{"compound": "Si wafer with 1×10¹⁸ atoms/cm³ B in the bulk and 1×10²¹ atoms/cm³ P initially in the top 20 nm after a 1250 °C, 0.0031 s drive-in", "method": "PBEsol", "sheet resistance [Ω/sq]": 203, "active dopant at the surface [10¹⁹ cm⁻³]": 42.6}
{"compound": "Si:P (29 nm, 3×10¹⁹ cm⁻³) on Si:Ga (3×10¹⁷ cm⁻³) after 1250 °C/0.21 s annealing", "method": "PBEsol", "sheet resistance [Ω/sq]": 835, "active dopant at the surface [10¹⁹ cm⁻³]": 2.94}
{"compound": "Si wafer with 1×10¹⁸ atoms/cm³ In in the bulk and 1×10²¹ atoms/cm³ P initially in the top 60 nm after a 1250 °C, 0.001 s drive-in at 0.6× the interstitial level", "method": "PBEsol", "sheet resistance [Ω/sq]": 79.4, "active dopant at the surface [10¹⁹ cm⁻³]": 42.6}